Computed values

ωB97X-D3(BJ) gives the gas-phase abstraction Rh(Me-amd)(CO)2 + OH → Rh(CH3NC(CH3)NCH2)(CO)2 + H2O (Me-amd: N,N'-dimethylacetamidinate) a length of the reacting C–H bond in the first reactant of 1.10 Å, a Mayer bond order in reactant 1 of the C–H bond involved in the reaction of 0.96, a Hirshfeld stockholder charge of the first reactant's rhodium atom of 0.22 e and a reaction-centre C charge in the first reactant by Hirshfeld partitioning of -0.07 e. ωB97X-D3(BJ) predicts that the reactant complex of the gas-phase abstraction Mo(PhEt)2 + OH → Mo(cyclo[C(CHCH3)CHCHCHCHCH])(PhEt) + H2O (doublet; PhEt: ethylbenzene) has a C–H distance (bond broken in the reaction) of 1.11 Å, a MBO of the C–H bond that breaks in the reaction of 0.90, an O–H distance (bond formed in the reaction) of 2.24 Å and a Mayer bond order of the new O–H bond made by the reaction of 0.09. ωB97X-D3(BJ) predicts that gaseous CHF2Br⁺ (doublet, cation of: bromodifluoromethane) has a C-H internuclear distance of 1.090 Å, a carbon–fluorine distance (centre to ligand) of 1.272 Å, a C-Br internuclear distance of 2.332 Å, a bromine–carbon–fluorine angle of 102 °, a bromine–carbon–hydrogen angle of 97 ° and a F–C–F valence angle of 115 °. ωB97X-D3(BJ) predicts that the reactant complex of the gas-phase abstraction Ir(MeCp)(chd) + OH → Ir(cyclo[C(CH2)CHCHCHCH])(chd) + H2O (doublet; chd: 1,3-cyclohexadiene) has a C–H distance (bond broken in the reaction) of 1.10 Å, a MBO of the C–H bond that breaks in the reaction of 0.94, an O–H distance (bond formed in the reaction) of 2.33 Å and a Mayer bond order of the new O–H bond made by the reaction of 0.03. ωB97X-D3(BJ) gives the transition state of the gas-phase abstraction Ru(Me-amd)2(CO)2 + H → Ru(CH3NC(CH2)NCH3)(Me-amd)(CO)2 + H2 (doublet path; Me-amd: N,N'-dimethylacetamidinate) a C-H distance (breaking bond) of 1.34 Å, a C-H Mayer bond order (breaking bond) of 0.49, a forming-bond distance r(H–H) of 0.95 Å and a MBO(H–H) for the bond being formed of 0.50. PBE0-D3(BJ) predicts that gaseous CH3C(O)NCH2 has a bond length d(C–H) of 1.09 Å, a shortest C-N bond length of 1.260 Å, a maximum carbon–nitrogen bond distance of 1.41 Å, a C-C distance of 1.50 Å and a bond length d(C–O) of 1.20 Å. ωB97X-D3(BJ) predicts that the transition state for SiCl3(CH2CH2CH3) + Si(O)(OSiH3)3 → SiCl3(CH2CHCH3) + Si(OH)(OSiH3)3 in the gas phase (doublet path; second reactant: a molecular model of a non-bridging oxygen, which is an Si-O radical; surface modeled: silica) has a C-H distance (breaking bond) of 1.15 Å, a C-H Mayer bond order (breaking bond) of 0.77, a length of the forming O–H bond of 1.55 Å and a Mayer bond order (MBO) of the O–H bond being formed of 0.17. ωB97X-D3(BJ) predicts that the post-reaction complex in the gas-phase reaction of Si(CH3)3(OCH3) with Si(O)(OSiH3)3 to give Si(CH3)3(OCH2) and Si(OH)(OSiH3)3 (doublet; second reactant: a molecular model of a non-bridging oxygen, which is an Si-O radical; surface modeled: silica) has a C–H distance (bond broken in the reaction) of 2.13 Å, a MBO of the C–H bond that breaks in the reaction of 0.13, an O–H distance (bond formed in the reaction) of 0.97 Å and a Mayer bond order of the new O–H bond made by the reaction of 0.89. ωB97X-D3(BJ) predicts that the gas-phase abstraction Ir(EtCp)(chd) + CH3 → Ir(cyclo[CH2CHCHCHCHCH])(EtCp) + CH4 (chd: 1,3-cyclohexadiene) has a length of the reacting C–H bond in the first reactant of 1.11 Å, a Mayer bond order in reactant 1 of the C–H bond involved in the reaction of 0.93, a Hirshfeld stockholder charge of the first reactant's iridium atom of 0.15 e and a reaction-centre C charge in the first reactant by Hirshfeld partitioning of -0.08 e. ωB97X-D3(BJ) gives the gas-phase abstraction Ni(tmeda)Cl2 + CH3 → Ni(CH3N(CH3)CH2CHN(CH3)CH3)Cl2 + CH4 (tmeda: tetramethylethylenediamine) a length of the reacting C–H bond in the first reactant of 1.11 Å, a Mayer bond order in reactant 1 of the C–H bond involved in the reaction of 0.93, a Hirshfeld stockholder charge of the first reactant's nickel atom of 0.28 e and a reaction-centre C charge in the first reactant by Hirshfeld partitioning of -0.02 e. ωB97X-D3(BJ) gives the gas-phase abstraction Ru(cymene)(tmm) + H → Ru(cyclo[C(CH(CH3)2)CHCHC(CH2)CHCH])(tmm) + H2 (cymene: p-cymene, tmm: trimethylenemethane) a length of the reacting C–H bond in the first reactant of 1.10 Å, a Mayer bond order in reactant 1 of the C–H bond involved in the reaction of 0.96, a Hirshfeld stockholder charge of the first reactant's ruthenium atom of 0.34 e and a reaction-centre C charge in the first reactant by Hirshfeld partitioning of -0.10 e. ωB97X-D3(BJ) predicts that the gas-phase reaction CH3CH2OH + Si(O)(OSiH3)3 → CH3CHOH + Si(OH)(OSiH3)3 (second reactant: a molecular model of a non-bridging oxygen, which is an Si-O radical; surface modeled: silica) has a length of the reacting C–H bond in the first reactant of 1.11 Å, a Mayer bond order in reactant 1 of the C–H bond involved in the reaction of 0.96 and a reaction-centre C charge in the first reactant by Hirshfeld partitioning of -0.01 e. ωB97X-D3(BJ) predicts that the transition state of the gas-phase abstraction Ru(C2H5)Cp(CO)2 + H → Ru(CH3CH)Cp(CO)2 + H2 (doublet path) has a C-H distance (breaking bond) of 1.32 Å, a C-H Mayer bond order (breaking bond) of 0.51, a forming-bond distance r(H–H) of 0.98 Å and a MBO(H–H) for the bond being formed of 0.43. ωB97X-D3(BJ) predicts that the complex of Al(CH3)2Cl with atomic chlorine that precedes the gas-phase abstraction yielding Al(CH2)(CH3)Cl and HCl (doublet) has a C–H distance (bond broken in the reaction) of 1.09 Å, a MBO of the C–H bond that breaks in the reaction of 0.94, a Cl–H distance (bond formed in the reaction) of 3.26 Å and a Mayer bond order of the new Cl–H bond made by the reaction of 0.00. ωB97X-D3(BJ) gives the product complex of the gas-phase abstraction Mo(PhEt)2 + OH → Mo(cyclo[C(CHCH3)CHCHCHCHCH])(PhEt) + H2O (doublet; PhEt: ethylbenzene) a C–H distance (bond broken in the reaction) of 2.21 Å, a MBO of the C–H bond that breaks in the reaction of 0.07, an O–H distance (bond formed in the reaction) of 0.98 Å and a Mayer bond order of the new O–H bond made by the reaction of 0.95. ωB97X-D3(BJ) predicts that the transition state of the gas-phase abstraction Ru(dmbd)(CO)3 + CH3 → Ru(CH3C(CH2)C(CH2)CH2)(CO)3 + CH4 (doublet path; dmbd: 2,3-dimethylbutadiene) has a C-H distance (breaking bond) of 1.30 Å, a C-H Mayer bond order (breaking bond) of 0.55, a length of the forming C–H bond of 1.39 Å and a Mayer bond order (MBO) of the C–H bond being formed of 0.51.